At the HSE level, monoclinic PbLa$_2$Mo$_4$O$_{16}$ (space group C2) shows a calculated bandgap energy of 4.25 eV.
At the HSE level, trigonal Tb$_4$O$_3$Cl$_6$ (space group P-31m) (remark: 4f levels left out) shows a calculated bandgap energy of 5.76 eV.